First-principles data

When NiRhTa [No. 5] is calculated with HISS (remark: doubtful), the calculated band-gap energy is 0.00 eV.
We ran HSE06 on the Ru_Sn defect in O4SnSr2 [No. 138] (1 out of 4) and found that its calculated ε(lowest unoccupied) − ε(highest occupied) is 2.003 eV, its total magnetic moment per cell is 2 μ_B and its largest on-site spin moment is 1.535 μ_B.
We ran PBEsol on a (110)-oriented film of Pd2SnY (slab thickness of about 7 Å) and found that its D(E) averaged from about 0.2 eV below to about 0.2 eV above EF is 0.398 states/eV per atom.
We ran TM on the Fe_Co defect (site 6 of 6) in Co3Pd2 [No. 156] (doped with 16.7% iron) and found that its D(E) averaged from about 0.4 eV below to about 0.4 eV above EF is 0.857 states/eV per atom, its electron spin polarization in an energy window around EF is -59.69 %, its total magnetic moment per cell is 12.98 μ_B and its largest on-site spin moment is 2.882 μ_B.
When CoS6Ti3 [No. 148] is calculated with MVS, the D(E) averaged from about 0.2 eV below to about 0.2 eV above EF is 0.529 states/eV per atom.
When AlAu2LaZn [No. 22] is calculated with r2SCAN, the bulk elastic modulus is 98 GPa.
We ran HISS on Ru2Al3 [I4/mmm] and found that its D(E) averaged from about 0.4 eV below to about 0.4 eV above EF is 0.177 states/eV per atom.
We ran HSE06 on a neutral Ge interstitial in Sn2GeSi [Ama2] (32-atom cell) and found that its D(E) averaged from about 0.4 eV below to about 0.4 eV above EF is 0.093 states/eV per atom.
When the Br6Hg2NaRb(11-20) surface [No. 148] (t_film = 10.7 Å) is calculated with HSE12s+SOC (remark: doubtful: the cells may differ in a second way, such as a distortion that only some of them made, so their differences needn't come from the stated change), the calculated Eg^dir is 3.835 eV.
When the AuCuF6(010) surface [No. 14] (t_film = 8.3 Å) is calculated with LDA (remark: doubtful: it includes the strain energy of another functional's geometry), the E_surf is 0.89 J/m².
When the AlFeGe(001) surface [No. 129] (t_film = 5.5 Å) is calculated with PBEsol+DMFT, the maximum long-time d-shell magnetic moment in the paramagnetic phase is 0.248 μ_B, the largest unscreened (instantaneous) d-shell local moment is 1.646 μ_B and the quasiparticle mass enhancement is 1.274.
We ran PET-OMat-S (machine-learned potential) on Ni2VZn [No. 65] and found that its elastic stiffness coefficient c44 is 107.9 GPa, its polycrystalline Poisson's ratio ν (Hill average) is 0.305, its longitudinal wave velocity of the polycrystalline aggregate is 5.763 km s⁻¹, its transverse acoustic velocity vT in polycrystalline form is 3.054 km s⁻¹ and its Debye temperature ΘD from the average sound velocity is 444.4 K.
We ran r2SCAN on the Ga2YZn2(100) surface [No. 139] (t_film = 8.1 Å) and found that its average nearest-neighbor distance is 2.641 Å, its extent of the slab's atomic coordinates along the surface normal is 6.488 Å and its closest atom–atom distance is 2.412 Å.
We ran r2SCAN on CaPd2Sb [No. 62] and found that its a is 7.645 Å, its b-axis length is 7.205 Å and its unit-cell parameter c is 6.116 Å.
When Ge3O9PbSi [No. 188] is calculated with MACE-MPA-0 (machine-learned potential) (remark: doubtful: the cell and its end members may not have kept one structure), the energy relative to the composition-weighted average of PbSi4O9 and PbGe4O9 in their P-6c2 forms is 35.60 meV per atom.
We ran r2SCAN on the neutral Va_Li defect (next to 4 Li and 4 Mg) in Li2MgSi [No. 216] (periodic cell with 64 atoms) (remark: doubtful) and found that its total magnetic moment per cell is 1 μ_B.